Simulation summary

the (11-20) GeSi2 surface (P3m1, #156) (5.8 Å slab, dangling bonds saturated with H) was studied in HSE06, where its conduction band minimum below the vacuum level equals 3.03 eV.
Within mBJ, Sc2TaNbO8 (C222, #21) (remark: doubtful) is found to have a directionally averaged hole effective mass (harmonic mean) of 2.268 m_e.
Within PBE0+D3(BJ), Na3Ag2Cl5 (Immm) is found to have a calculated minimum vertical band gap of 4.383 eV.
the (100) WGeSn surface (C2/m, #12) (slab thickness = 8.6 Å) was studied in PBEsol, where its surface formation energy equals 1.26 J/m^2.
A neutral H interstitial in Mg4SnSiO8 (F-43m) (28-atom cell, from the pure elements) was studied in r²SCAN (remark: doubtful: it includes the strain energy of another functional's geometry), where its E_f equals 2.41 eV.
Molybdenum on the niobium site (MoNb) in TiNbB2 (Amm2, #38) (sublattice concentration 1/7) was studied in r²SCAN, where its lattice constant a equals 3.094 Å, its unit-cell parameter b equals 3.266 Å, its c lattice constant equals 8.614 Å, its average distance from the dopant site to its 7 nearest neighbors equals 2.388 Å and its per-atom volume change ΔV/V0 equals -1.040 %.
Within r²SCAN, the (110) ScTaGe4 surface (F222, #22) (slab thickness = 8.8 Å) is found to have a calculated electronic band gap of 0.00 eV.
Within r2SCAN+D3(BJ)-ATM, KNaY4Cu2S8 (Amm2, #38) is found to have a directionally averaged hole effective mass (harmonic mean) of 0.756 m_e and a mixing energy relative to KY2CuS4 and NaY2CuS4 in the Cmcm structure of 1.921 meV per atom.